Calculated properties

## monoclinic Ca<sub>3</sub>Pt<sub>4</sub>In<sub>7</sub> [No. 12]
DFT (r2SCAN) results
number of electrons in occupied 5d states per Pt atom: 9.2
centre of gravity of the occupied Pt 5d states with respect to the Fermi energy: -3.23 eV
number of electrons in occupied 5s states per In atom: 1.2
centre of gravity of the occupied In 5s states with respect to the Fermi energy: -5.84 eV
number of electrons in occupied 5p states per In atom: 2.3
centre of gravity of the occupied In 5p states with respect to the Fermi energy: -3.22 eV

## TiNbFeCo [F-43m]
DFT (r2SCAN) results
number of electrons in occupied 3d states per Ti atom: 2.9
centre of gravity of the occupied Ti 3d states with respect to the Fermi energy: -2.25 eV
number of electrons in occupied 4d states per Nb atom: 4.5
centre of gravity of the occupied Nb 4d states with respect to the Fermi energy: -2.72 eV
number of electrons in occupied 3d states per Fe atom: 6.9
centre of gravity of the occupied Fe 3d states with respect to the Fermi energy: -2.09 eV

## tetragonal SrNb<sub>5</sub>O<sub>8</sub> [No. 83]
DFT (r2SCAN) results
number of electrons in occupied 4d states per Nb atom: 3.3
centre of gravity of the occupied Nb 4d states with respect to the Fermi energy: -3.96 eV
number of electrons in occupied 2p states per O atom: 4.9
centre of gravity of the occupied O 2p states with respect to the Fermi energy: -5.67 eV

## orthorhombic Rb<sub>3</sub>Cu<sub>2</sub>Cl<sub>7</sub> [No. 68]
r2SCAN+U+rVV10 results
number of electrons in occupied 4p states per Rb atom: 6.0
band center ε_4p − E<sub>VBM</sub> of occupied Rb states: -9.04 eV
number of electrons in occupied 3d states per Cu atom: 9.4
band center ε_3d − E<sub>VBM</sub> of occupied Cu states: -3.42 eV
number of electrons in occupied 3p states per Cl atom: 5.6
band center ε_3p − E<sub>VBM</sub> of occupied Cl states: -1.84 eV

## monoclinic In<sub>6</sub>I<sub>5</sub>Br [No. 12]
r2SCAN+rVV10 results
number of electrons in occupied 5s states per In atom: 1.9
band center ε_5s − E<sub>VBM</sub> of occupied In states: -3.40 eV
number of electrons in occupied 5p states per In atom: 1.0
number of electrons in occupied 5p states per I atom: 5.2
band center ε_5p − E<sub>VBM</sub> of occupied I states: -2.73 eV
number of electrons in occupied 4p states per Br atom: 5.3

## monoclinic AgCrHfS<sub>4</sub> [No. 8]
DFT (r2SCAN) results
number of electrons in occupied 4d states per Ag atom: 9.8
band center ε_4d − E<sub>VBM</sub> of occupied Ag states: -3.32 eV
number of electrons in occupied 3d states per Cr atom: 4.7
band center ε_3d − E<sub>VBM</sub> of occupied Cr states: -2.30 eV
number of electrons in occupied 5d states per Hf atom: 2.6
number of electrons in occupied 3p states per S atom: 4.7

## triclinic C<sub>21</sub>H<sub>14</sub>INO<sub>2</sub>S [No. 2]
r2SCAN+rVV10 results
number of electrons in occupied 2p states per C atom: 2.8
band center ε_2p − E<sub>VBM</sub> of occupied C states: -4.73 eV
number of electrons in occupied 1s states per H atom: 0.7
band center ε_1s − E<sub>VBM</sub> of occupied H states: -5.73 eV
number of electrons in occupied 2p states per O atom: 4.8
band center ε_2p − E<sub>VBM</sub> of occupied O states: -3.95 eV

## orthorhombic TaRuGe [No. 46]
DFT (r2SCAN) results
number of electrons in occupied 4p states per Ge atom: 2.9
centre of gravity of the occupied Ge 4p states with respect to the Fermi energy: -4.56 eV

## tetragonal TiNiRh<sub>4</sub>Zn<sub>2</sub> [No. 123]
DFT (r2SCAN) results
number of electrons in occupied 3d states per Ti atom: 2.8
centre of gravity of the occupied Ti 3d states with respect to the Fermi energy: -2.64 eV
number of electrons in occupied 3d states per Ni atom: 8.6
centre of gravity of the occupied Ni 3d states with respect to the Fermi energy: -2.38 eV
number of electrons in occupied 4d states per Rh atom: 8.5
centre of gravity of the occupied Rh 4d states with respect to the Fermi energy: -2.57 eV

## monoclinic Pd<sub>2</sub>AuBi<sub>2</sub> [No. 12]
DFT (r2SCAN) results
number of electrons in occupied 6p states per Bi atom: 3.1
centre of gravity of the occupied Bi 6p states with respect to the Fermi energy: -3.50 eV

## orthorhombic ThRuHg [No. 63]
DFT (r2SCAN) results
number of electrons in occupied 5d states per Hg atom: 9.9
centre of gravity of the occupied Hg 5d states with respect to the Fermi energy: -7.54 eV

## triclinic Th<sub>9</sub>PaO<sub>20</sub> [No. 2]
DFT (r2SCAN) results
number of electrons in occupied 6d states per Th atom: 1.3
band center ε_6d − E<sub>VBM</sub> of occupied Th states: -6.37 eV
number of electrons in occupied 5f states per Th atom: 0.6
band center ε_5f − E<sub>VBM</sub> of occupied Th states: -5.07 eV
number of electrons in occupied 6d states per Pa atom: 1.4
band center ε_6d − E<sub>VBM</sub> of occupied Pa states: -6.44 eV

## Zr2Sn3 [C2/m]
DFT (r2SCAN) results
number of electrons in occupied 4d states per Zr atom: 3.2
centre of gravity of the occupied Zr 4d states with respect to the Fermi energy: -1.93 eV
number of electrons in occupied 5s states per Sn atom: 1.4
centre of gravity of the occupied Sn 5s states with respect to the Fermi energy: -7.57 eV
number of electrons in occupied 5p states per Sn atom: 2.6
centre of gravity of the occupied Sn 5p states with respect to the Fermi energy: -3.13 eV

## monoclinic C<sub>6</sub>H<sub>16</sub>Ag<sub>2</sub>Cl<sub>4</sub>N<sub>2</sub> [No. 14]
r2SCAN+rVV10 results
number of electrons in occupied 1s states per H atom: 0.6
band center ε_1s − E<sub>VBM</sub> of occupied H states: -5.82 eV
number of electrons in occupied 3p states per Cl atom: 5.7
band center ε_3p − E<sub>VBM</sub> of occupied Cl states: -2.18 eV

## K2UB2O7 [C2/c]
DFT (r2SCAN) results
number of electrons in occupied 3p states per K atom: 6.0
band center ε_3p − E<sub>VBM</sub> of occupied K states: -11.24 eV
number of electrons in occupied 6d states per U atom: 1.7
band center ε_6d − E<sub>VBM</sub> of occupied U states: -3.30 eV
number of electrons in occupied 5f states per U atom: 2.5
band center ε_5f − E<sub>VBM</sub> of occupied U states: -1.67 eV

## monoclinic C<sub>10</sub>H<sub>10</sub>FN<sub>2</sub>O<sub>2</sub>V [No. 15]
r2SCAN+rVV10 results
number of electrons in occupied 2p states per N atom: 3.6
band center ε_2p − E<sub>VBM</sub> of occupied N states: -4.02 eV
number of electrons in occupied 1s states per H atom: 0.7
band center ε_1s − E<sub>VBM</sub> of occupied H states: -5.23 eV
number of electrons in occupied 3d states per V atom: 3.0
band center ε_3d − E<sub>VBM</sub> of occupied V states: -2.37 eV